First-principles data

With DFT-r2SCAN, we obtain for the (110) surface of YZrN2 (P4/mmm) (7.0 Å film) a surface formation energy of 1.27 J/m2.